r²SCAN run on an extra Ru atom in amorphous Nb2O5, charge 0, mean over cells (remark: not checked against measurements; a learned potential made the glass) finished: overall barrier to travel 10 Å from the most stable position = 2.27 eV
DD-PBE0 on r2SCAN geometries run on additional Mo atom in organosilicate glass (SiCOH) with a 25% fraction of CH2 bridging groups, q = 0, mean over supercells (remark: not checked against measurements; the glass is a bond-switching model; an electronic state is unsure; a lower path may be missing) finished: overall barrier to travel 10 Å from the most stable position = 3.28 eV